Q: What does transition-state theory on rev-vdW-DF2//r2SCAN+rVV10 give for tricarbonyl(2,3-dimethylbutadiene)ruthenium adsorbed on a-Si3N4 with 4.3 F/nm² and 4.3 NH/nm² (in-plane cell area 1.16 nm², pressure of the gas 10 Pa) (remark: not checked against measurements; one patch of a glass that a learned potential made; the slab has a lower form)?
A: The log10 of the fractional coverage of physisorbed or chemisorbed intact molecules in equilibrium with the gas at 250 °C, not counting reactions is -8.2.

Task: estimate the transition-state theory on ωB97M-V//r2SCAN+rVV10 result for trimethylgallium adsorbed on a full inhibitor layer of (dimethylamino)trimethylsilane (bound by SiMe3(NMe2) + H* → SiC3H9* + C2H7N; 2.5 per nm²), less one molecule per cell, on amorphous HfO2 with 6.7 OH per nm² (1.19 nm² cell, gas at 10 Pa) (remark: not checked against measurements; one patch of a glass that a learned potential made; with estimated vibrations).
Answer: log10 of the fractional coverage of physisorbed or chemisorbed intact molecules in equilibrium with the gas at 250 °C, not counting reactions -4.6

Q: What does transition-state theory on rev-vdW-DF2//r2SCAN+rVV10 give for H2 adsorbed on AlN(0001), with NH2 on three in four of the top Al atoms and NH3 on the rest, carrying the product of Mo(C6H6)2 → Mo(C6H6)* + C6H6 (in-plane cell area 1.00 nm², pressure of the gas 10 Pa) (remark: not checked against measurements; the polar slab has an unscreened field; the precursor's own reaction is doubtful)?
A: The log10 of the fractional coverage of physisorbed or chemisorbed intact molecules in equilibrium with the gas at 250 °C, not counting reactions is -6.4.

Q: What does transition-state theory on r2SCAN+rVV10 give for bis(ethylcyclopentadienyl)ruthenium adsorbed on a full inhibitor layer of aniline (bound by aniline + OH* → C6H6N* + H2O; 4.9 per nm²), less one molecule per cell, on hydroxyl-covered wurtzite ZnO(0001) (bridging OH coverage 5.6 nm⁻²) (in-plane cell area 1.44 nm², pressure of the gas 10 Pa) (remark: not checked against measurements; the polar slab has an unscreened field; with estimated vibrations)?
A: The log10 of the fractional coverage of physisorbed or chemisorbed intact molecules in equilibrium with the gas at 250 °C, not counting reactions is -8.2.

Q: What does transition-state theory on ωB97M-V//r2SCAN+rVV10 give for tetrakis(dimethylamido)hafnium adsorbed on a full inhibitor layer of butanethiol (bound by BuSH + OH* → C4H9S* + H2O; 5.8 per nm²), less one molecule per cell, on hexagonal La2O3(0001) surface with a hydroxyl density of 10.0 OH/nm² (in-plane cell area 1.20 nm², pressure of the gas 10 Pa) (remark: not checked against measurements; the slab has a lower form; the surface has many forms, and lower ones may exist; with estimated vibrations)?
A: The log10 of the fractional coverage of physisorbed or chemisorbed intact molecules in equilibrium with the gas at 250 °C, not counting reactions is -7.6.

Task: estimate the transition-state theory on HSE06-D3(BJ)//r2SCAN+rVV10 result for H2 adsorbed on Cu2O(100) with 5.6 bridging OH per nm² (a model of copper's native oxide), carrying the product of O-H* + MoO2(acac)2 → O-MoO2(acac)* + Hacac (in-plane cell area 1.43 nm², pressure of the gas 10 Pa) (remark: not checked against measurements; the precursor's own reaction is doubtful).
Answer: log10 of the fractional coverage of physisorbed or chemisorbed intact molecules in equilibrium with the gas at 250 °C, not counting reactions -7.6

Q: What does transition-state theory on rev-vdW-DF2//r2SCAN+rVV10 give for (diisopropylamino)silane adsorbed on a full inhibitor layer of aniline (bound by aniline → C6H6N* + ½ H2; 2.7 per nm²), less one molecule per cell, on bare W(110) (1.48 nm² cell, gas at 10 Pa) (remark: not checked against measurements; with estimated vibrations)?
A: The log10 of the fractional coverage of physisorbed or chemisorbed intact molecules in equilibrium with the gas at 250 °C, not counting reactions is 0.0.

Q: What does transition-state theory on r2SCAN+rVV10 give for Mo(CO)6 adsorbed on a full inhibitor layer of aniline (bound by aniline → C6H6N* + ½ H2; 4.5 per nm²), less one molecule per cell, on clean TiN(100) surface (in-plane cell area 1.78 nm², pressure of the gas 10 Pa) (remark: not checked against measurements; its electronic state is in doubt; with estimated vibrations)?
A: The log10 of the fractional coverage of physisorbed or chemisorbed intact molecules in equilibrium with the gas at 250 °C, not counting reactions is -7.2.

Q: What does transition-state theory on ωB97M-V//r2SCAN+rVV10 give for bis(N,N'-diisopropylacetamidinato)cobalt adsorbed on amorphous SiO2 with 4.1 OH per nm² (1.45 nm² cell, gas at 10 Pa) (remark: not checked against measurements; one patch of a glass that a learned potential made; the slab has a lower form)?
A: The log10 of the fractional coverage of physisorbed or chemisorbed intact molecules in equilibrium with the gas at 250 °C, not counting reactions is -2.7.

Q: What does transition-state theory on optB88-vdW//r2SCAN+rVV10 give for bis(cyclopentadienyl)cobalt adsorbed on disordered RuO2/Ru(0001) with 3.8 OH nm⁻², a stand-in for ruthenium's native oxide (in-plane cell area 1.57 nm², pressure of the gas 10 Pa) (remark: not checked against measurements; crowded by its periodic images; its electronic state is in doubt; one patch of a glass that a learned potential made; the adsorbed molecule is an ion)?
A: The log10 of the fractional coverage of physisorbed or chemisorbed intact molecules in equilibrium with the gas at 250 °C, not counting reactions is 0.0.

Task: estimate the transition-state theory on rev-vdW-DF2//r2SCAN+rVV10 result for bis(cyclopentadienyl)nickel adsorbed on a full inhibitor layer of (dimethylamino)trimethylsilane (bound by SiMe3(NMe2) → SiC5H14N* + ½ H2; 1.9 per nm²), less one molecule per cell, on bare ruthenium(0001) (in-plane cell area 1.57 nm², pressure of the gas 10 Pa) (remark: not checked against measurements; with estimated vibrations).
Answer: log10 of the fractional coverage of physisorbed or chemisorbed intact molecules in equilibrium with the gas at 250 °C, not counting reactions 0.0

Q: What does transition-state theory on r2SCAN+rVV10 give for tricarbonyl(trimethylenemethane)ruthenium adsorbed on a full inhibitor layer of (dimethylamino)trimethylsilane (bound by SiMe3(NMe2) → SiC5H14N* + H*; 2.7 per nm²), less one molecule per cell, on CoSi2(111) terminating in a Si-Co-Si sandwich layer, without adsorbates (in-plane cell area 1.10 nm², pressure of the gas 10 Pa) (remark: not checked against measurements; with estimated vibrations)?
A: The log10 of the fractional coverage of physisorbed or chemisorbed intact molecules in equilibrium with the gas at 250 °C, not counting reactions is -7.7.

Q: What does transition-state theory on optB88-vdW//r2SCAN+rVV10 give for MoCl5 adsorbed on a full inhibitor layer of butylphosphonic acid (bound by BuPO3H2 → PC4H10O3* + ½ H2; 5.2 per nm²) on pristine cubic TaN(100), distorted (in-plane cell area 1.54 nm², pressure of the gas 10 Pa) (remark: not checked against measurements; each molecule is taken to wait as the bound ion; its electronic state is in doubt; the adsorbed precursor is ionized, so this holds only at about one per cell; the ideal slab's distortion is peculiar to this cell; with estimated vibrations)?
A: The log10 of the fractional coverage of physisorbed or chemisorbed intact molecules in equilibrium with the gas at 400 °C, not counting reactions is 0.0.

Task: estimate the transition-state theory on HSE06-D3(BJ)//r2SCAN+rVV10 result for RuO4 adsorbed on (2×1)-reconstructed Si(100) with each dimer capped by one OH and one H (OH groups all on the same side of the row) (in-plane cell area 1.18 nm², pressure of the gas 10 Pa) (remark: not checked against measurements; a lower, reacted state exists; an electron probably moves on adsorption).
Answer: log10 of the fractional coverage of physisorbed or chemisorbed intact molecules in equilibrium with the gas at 250 °C, not counting reactions -4.0

Q: What does transition-state theory on r2SCAN+rVV10 give for MoF6 adsorbed on a full inhibitor layer of pyridine (bound by pyridine → C5H4N* + ½ H2; 4.6 per nm²) on bare Mo(110) (1.54 nm² cell, gas at 10 Pa) (remark: not checked against measurements; each molecule is taken to wait as the bound ion; the adsorbed precursor is ionized, so this holds only at about one per cell; with estimated vibrations)?
A: The log10 of the fractional coverage of physisorbed or chemisorbed intact molecules in equilibrium with the gas at 400 °C, not counting reactions is 0.0.

Task: estimate the transition-state theory on rev-vdW-DF2//r2SCAN+rVV10 result for MoCl5 adsorbed on a full inhibitor layer of butylphosphonic acid (bound by BuPO3H2 → PC4H10O3* + H*; 2.8 per nm²), less one molecule per cell, on OH-covered wurtzite CoO(0001) (5.7 bridging OH/nm²) as a model for the native oxide on Co (in-plane cell area 1.40 nm², pressure of the gas 10 Pa) (remark: not checked against measurements; its electronic state is in doubt; this method nearly closes the oxide's gap; with estimated vibrations).
Answer: log10 of the fractional coverage of physisorbed or chemisorbed intact molecules in equilibrium with the gas at 400 °C, not counting reactions -1.9